| compound | symmetry | system | functional | remark | result |
|---|---|---|---|---|---|
| VMn<sub>3</sub>Ga<sub>2</sub>C<sub>2</sub> | #156 | - | HSE | - | volume 12.0 Å³/atom |
| distrontium cuprate (Sr<sub>2</sub>CuO<sub>3</sub>) | #71 | +2.4% (001) biaxial strain, out-of-plane dimension fixed | HSE | - | lowest optical phonon at the zone centre (negative if imaginary) 107.9 cm⁻¹ |
| Mn<sub>3</sub>FeNi<sub>2</sub> | #123 | - | PBEsol+SOC | doubtful: the cells may be in different spin or electronic states, so their differences needn't come from the stated change | net moment 2.42 μB/atom |
| Cs6OTe2 | P-3m1 | - | r²SCAN+D3(BJ)-ATM | - | static permittivity 10.1 |
| Hf<sub>2</sub>Ru | #164 | - | optB88-vdW | - | density of states within about 0.2 eV of the Fermi level 1.222 states/eV per atom |
| L12 PtNi<sub>3</sub> | #221 | - | HSEsol | - | calculated band gap 0.00 eV |
| Zn<sub>3</sub>Ga<sub>3</sub>SbAs<sub>2</sub>S<sub>3</sub> | #8 | - | r²SCAN+D3(BJ)-ATM | - | hole mass (harmonic mean over directions) 0.185 m_e; energy of mixing from ZnGaAsS and ZnGaSbS in the R3m structure 3.179 meV/atom |
| MgGeTe<sub>2</sub> | #166 | - | r²SCAN | - | volume 26.8 Å³/atom |
| InGaSSe | #8 | - | rVV10 | - | energy of formation -0.58 eV/atom |
| TiZrGe | #46 | - | PBEsol+DMFT | doubtful: differences from other cells or methods may come from unequal k-meshes, smearings or other settings | mass enhancement of the quasiparticles 1.112 |
| InCuSb | #216 | - | rSCAN | - | calculated band gap 0.00 eV |
| ScGa<sub>2</sub>AlN<sub>4</sub> | #38 | uniaxial strain ∥ [100]: +0.75% | GW (G0W0 from r²SCAN) | - | calculated smallest direct gap 4.074 eV |
| Sr<sub>2</sub>AuSb | #225 | - | r²SCAN | without LO-TO splitting | top optical phonon 119 cm-1 |
| K2AuBr2Cl2 | Cmmm | -1% biaxial strain in the (001) plane | HSE | - | calculated band gap 0.00 eV |
| Y<sub>2</sub>LiSi<sub>2</sub> | #127 | - | r²SCAN | - | volume 21.5 Å³/atom |
| Zn<sub>5</sub>S<sub>3</sub>SeTe | #160 | under biaxial strain of +3% in the (10-10) plane | HSE12s | - | calculated smallest direct gap 0.787 eV; energy relative to the unstrained cell 14.66 meV/atom; mean in-plane stress, positive in tension 3.411 GPa |